Computed values

1. cubic cadmium(II) telluride, interstitial silicon atom: HSE06 hybrid DFT (remark: a lower state may be missing; spin-orbit coupling matters here, and is left out; this method missed its lab check) (+2/0) defect level above the top of the valence band 1.13 eV, (+2/0) defect level below the bottom of the conduction band 0.44 eV
2. diamond-cubic germanium, arsenic-antimony pair (As_Ge–Sb_Ge), in its lowest form at each charge: DD-r2SCAN (remark: the pair may not be bound) (+2/0) defect level above the top of the valence band 0.38 eV, dε(+2/0)/dP, referenced to the VBM -7 meV/GPa, pressure derivative of the (+2/0) level depth below the conduction-band minimum 56 meV/GPa
3. single interstitial Mg atom in a-CaMgSi2O6, mean over cells' lowest sites: DD-PBE0 on r2SCAN geometries (remark: not checked against measurements; a learned potential made the glass) (+2/0) defect level above the top of the valence band 5.70 eV
4. HfSiO4 [I41/amd], F on O's site next to Ti on Hf's site, in its lowest form at each charge: HSE06 hybrid DFT (remark: not checked against measurements) (+1/0) defect level above the top of the valence band 3.24 eV, dε(+1/0)/dP, referenced to the VBM 31 meV/GPa, pressure derivative of the (+1/0) level depth below the conduction-band minimum -6 meV/GPa
5. zinc-blende cadmium monosulfide [#216], rhenium replacing cadmium: r2SCAN with HSE06 band edges + a hydrogenic model with r2SCAN's band mass (remark: spin-orbit coupling matters here, and is left out; less sure for a partly filled d or f shell) (+1/0) defect level above the top of the valence band 2.08 eV, donor ionization energy (+1/0) 0.03 eV
6. single interstitial Co atom in a-GeSe, mean over cells' lowest sites: r2SCAN meta-GGA (remark: not checked against measurements; a learned potential made the glass; charge or spin leaves the guest in some cells; an electronic state is unsure) acceptor ionization energy (0/−1) 0.64 eV
7. ordered AlSb0.75As0.25 [#215], potassium replacing aluminum, an ordered alloy: HSE06 hybrid DFT (remark: not converged with the cell's size; spin-orbit coupling matters here, and is left out; a charge may not be stable) (+1/0) defect level above the top of the valence band 0.23 eV, donor ionization energy (+1/0) 1.19 eV
8. B-diniobium pentoxide [#15], interstitial gold atom: r2SCAN with HSE06 band edges (remark: a lower state may be missing; spin-orbit coupling matters here, and is left out; less sure for a partly filled d or f shell; the host's gap is unsure) (+3/+1) defect level above the top of the valence band 1.85 eV, (+3/+1) defect level below the bottom of the conduction band 2.21 eV
9. baddeleyite (zirconium(IV) oxide), rhodium replacing zirconium: r2SCAN with HSE06 band edges (remark: less sure for a partly filled d or f shell; a charge may not be stable; an unsure finite-size correction; the host's gap may be too narrow) (−3/−5) defect level above the top of the valence band 5.06 eV, (−3/−5) defect level below the bottom of the conduction band 0.15 eV
10. 3C-carborundum [#216], oxygen-vacancy pair (O_C–V_Si), in its lowest form at each charge: HSE06 hybrid DFT (remark: the spin is unsure; not checked against measurements) acceptor ionization energy (0/−1) 2.18 eV, dε(0/-1)/dP, referenced to the VBM 4 meV/GPa, pressure derivative of the (0/-1) level depth below the conduction-band minimum -6 meV/GPa
11. antiferroelectric lead(II) zirconate, arsenic replacing oxygen, on the 4e site with 2 Zr + 2 Pb neighbours at a mean 2.33 Å: HSE06 hybrid DFT (remark: the host's gap is unsure; not checked against measurements) (+5/+4) defect level above the top of the valence band 1.80 eV, (+5/+4) defect level below the bottom of the conduction band 2.12 eV
12. C on Te's site beside a vacancy of Te across the layer in free-standing monolayer 2H-MoTe2: HSE06 hybrid DFT (remark: such values missed their lab check) (+1/0) defect level above the top of the valence band -0.04 eV, donor ionization energy (+1/0) 1.60 eV, Fermi-level position of the +1/0 charge-state transition, with the vacuum level as zero -5.25 eV, acceptor ionization energy (0/−1) 1.16 eV, (0/−1) defect level below the bottom of the conduction band 0.41 eV, Fermi-level position of the 0/-1 charge-state transition, with the vacuum level as zero -4.06 eV
13. 2H-aluminium nitride, iridium replacing aluminum, net spin 0 μB at charge +2 and 1 μB at charge +1: r2SCAN meta-GGA (remark: this method missed its lab check) (+2/+1) defect level above the top of the valence band 1.13 eV, (+2/+1) defect level below the bottom of the conduction band 3.77 eV
14. alpha-aluminum(III) oxide, gallium-hydrogen pair (Ga_Al–H_i), net spin 1 μB at charge -2 and 0 μB at charge -3, in a metastable form at charge -2: r2SCAN meta-GGA (remark: it has rearranged away from the named sites; the pair isn't bound at some charges; this method missed its lab check) (−2/−3) defect level above the top of the valence band 6.46 eV, (−2/−3) defect level below the bottom of the conduction band 0.69 eV
15. monoclinic As2Se3 [P21/c], Pt on As's site, on the 4e site with 3 Se neighbours at a mean 2.42 Å: G0W0@r2SCAN + r2SCAN+rVV10 relaxation energies (remark: spin-orbit coupling matters here, and is left out; less sure for a partly filled d or f shell; not converged with the cell's size; not checked against measurements) (+1/0) defect level above the top of the valence band 0.59 eV, acceptor ionization energy (0/−1) 1.30 eV, (−1/−3) defect level above the top of the valence band 1.74 eV
16. ordered AlSb0.125As0.875 [#216], hydrogen replacing arsenic, an ordered alloy, on the 24g site with 4 Al neighbours at a mean 2.47 Å: G0W0@r2SCAN + r2SCAN relaxation energies (remark: a charge may not be stable; not converged with the cell's size; not checked against measurements) acceptor ionization energy (0/−1) 1.79 eV
17. indium gallium zinc oxide [#10], tungsten-oxygen pair (W_In–O_i), with its cations ordered, on the In site with 6 O neighbours at a mean 2.19 Å, net spin 0 μB at charge +3 and 1 μB at charge +2, in a metastable form at charge +3: r2SCAN meta-GGA (remark: one charge is never the lowest (negative U); this method missed its lab check) (+3/+2) defect level above the top of the valence band 0.63 eV, (+3/+2) defect level below the bottom of the conduction band 1.16 eV
18. ordered AlSb0.5As0.5 [#115], cobalt replacing aluminum, an ordered alloy: DD-RSH-CAM (remark: spin-orbit coupling matters here, and is left out; may be too deep; less sure for a partly filled d or f shell; this method missed its lab check) acceptor ionization energy (0/−1) 0.32 eV, (0/−1) defect level below the bottom of the conduction band 1.11 eV
19. diamond cubic elemental silicon [#227], germanium-nitrogen pair (Ge_Si–N_i), net spin 1 μB at charge 0 and 0 μB at charge -1, in a metastable form at charge -1: r2SCAN meta-GGA (remark: one charge would lose its carrier to a band; this method missed its lab check) acceptor ionization energy (0/−1) 0.78 eV, (0/−1) defect level below the bottom of the conduction band -0.01 eV
20. one Rh interstitial in phosphorus-doped silica glass with one P per eight Si, mean over cells' lowest sites: HSE06 on r2SCAN geometries (remark: not checked against measurements; the glass is a bond-switching model) (+2/+1) defect level above the top of the valence band 1.64 eV, (+1/0) defect level above the top of the valence band 4.00 eV, acceptor ionization energy (0/−1) 4.84 eV
21. m-hafnium(IV) oxide, tin-hydrogen pair (Sn_Hf–H_i), net spin 0 μB at charge -1 and 1 μB at charge -2, in a metastable form at charge -2: r2SCAN meta-GGA (remark: one charge is never the lowest (negative U); the pair isn't bound at some charges; this method missed its lab check) (−1/−2) defect level above the top of the valence band 4.41 eV, (−1/−2) defect level below the bottom of the conduction band 0.17 eV
22. ordered Ga0.25Al0.75P [#215], iron replacing gallium, an ordered alloy: HSE06 hybrid DFT (remark: less sure for a partly filled d or f shell; this method missed its lab check) acceptor ionization energy (0/−1) 1.02 eV, (0/−1) defect level below the bottom of the conduction band 1.29 eV
23. YAl3N4 [Cm], vanadium (V, which isn't a vacancy) on Al's site, an ordered alloy, on the 2a site with 4 N neighbours at a mean 1.95 Å: HSE06 hybrid DFT (remark: less sure for a partly filled d or f shell; the host's gap may be too narrow; this method missed its lab check) (+2/+1) defect level above the top of the valence band 1.27 eV, (+2/+1) defect level below the bottom of the conduction band 2.46 eV, (+1/0) defect level above the top of the valence band 1.90 eV, donor ionization energy (+1/0) 1.83 eV, acceptor ionization energy (0/−1) 3.53 eV, (0/−1) defect level below the bottom of the conduction band 0.20 eV
24. cubic diamond (carbon), substitutional chlorine impurity, net spin 3 μB at charge 0 and 2 μB at charge -1: r2SCAN meta-GGA (remark: the spin is unsure; this method missed its lab check) acceptor ionization energy (0/−1) 3.42 eV, (0/−1) defect level below the bottom of the conduction band 0.93 eV